amorphous SiON (42 at.% Si, 5.8 at.% O and 52.2 at.% N) by r2SCAN+rVV10 (remark: a learned potential made the glass) → dens. 3.01 g/cm3
amorphous silicon aluminum zirconium oxide (Si0.75Al0.15Zr0.1O1.925) by r2SCAN+rVV10 (remark: a learned potential made the glass) → mass density ρm 2.640 g/cm3, Young modulus 76.356 GPa, ⟨CN_cation⟩ 4.156, average bond length 1.691 angstrom, ΔE_form -3.046 eV atom⁻¹
amorphous Ni-Fe-Ta-P (30 at.% Fe, 20 at.% Ta and 18 at.% P, balance Ni) by r²SCAN (remark: a learned potential made the glass) → mass density ρm 10.236 g/cm3, mean coordination number 12.04, average bond length 2.603 angstrom, ΔE_form -0.237 eV atom⁻¹
amorphous Te-Se-Sb (24.5 at.% Se and 21 at.% Sb, balance Te) by a learned potential → ρ_mass 5.658 g/cm3, total atom concentration 29.767 atoms/nm³, mean coordination number 2.691
a-Al17.4Si10.7P5.5Li3.3O63 by r2SCAN+rVV10 (remark: a learned potential made the glass) → dens. 2.60 g/cm3
amorphous lanthanum silicon zirconium scandium oxide (La0.49Si0.23Zr0.16Sc0.12O1.695) by r2SCAN+rVV10 (remark: a learned potential made the glass) → dens. 5.19 g/cm3
amorphous aluminum phosphorus silicon lanthanum oxide (Al0.56P0.24Si0.13La0.07O1.805) by r2SCAN+rVV10 (remark: a learned potential made the glass) → dens. 3.07 g/cm3
amorphous Ge42As24Se34 by r2SCAN+rVV10 (remark: a learned potential made the glass) → dens. 4.88 g/cm3
amorphous aluminum hafnium lanthanum oxide (Al0.4Hf0.38La0.22O1.69) by r2SCAN+rVV10 (remark: a learned potential made the glass) → dens. 6.62 g/cm3
amorphous IZO (Zn:In = 62:38) by r2SCAN+rVV10 (remark: a learned potential made the glass) → mass density ρm 6.134 g/cm3, Young modulus 97.200 GPa, ⟨CN_cation⟩ 4.624, average bond length 2.059 angstrom, ΔE_form -1.627 eV atom⁻¹
amorphous zirconium yttrium oxide (Zr0.67Y0.33O1.835) by r2SCAN+rVV10 (remark: a learned potential made the glass) → mass density ρm 5.408 g/cm3, Young modulus 133.503 GPa, ⟨CN_cation⟩ 6.491, average bond length 2.192 angstrom, ΔE_form -3.740 eV atom⁻¹
amorphous Te-Ga-Sb (22 at.% Ga and 6 at.% Sb, balance Te) by r2SCAN+rVV10 (remark: a learned potential made the glass) → mass density ρm 5.490 g/cm3, Young modulus 22.189 GPa, mean coordination number 2.850, average bond length 2.736 angstrom, ΔE_form -0.135 eV atom⁻¹
amorphous Zn60Mg21Ga11In8 oxide by r2SCAN+rVV10 (remark: a learned potential made the glass) → mass density ρm 5.084 g/cm3, Young modulus 102.331 GPa, ⟨CN_cation⟩ 4.329, average bond length 1.990 angstrom, ΔE_form -1.884 eV atom⁻¹
amorphous Ge-Te-Se (32 at.% Te and 19 at.% Se, balance Ge) by r2SCAN+rVV10 (remark: a learned potential made the glass) → dens. 5.27 g/cm3
amorphous aluminum yttrium strontium oxide (Al0.62Y0.25Sr0.13O1.435) by r2SCAN+rVV10 (remark: a learned potential made the glass) → dens. 3.85 g/cm3
amorphous Si-Sr-O (cation ratio Si:Sr = 88:12) by a learned potential → ρ_mass 2.475 g/cm3, total atom concentration 65.723 atoms/nm³, ⟨CN_cation⟩ 4.293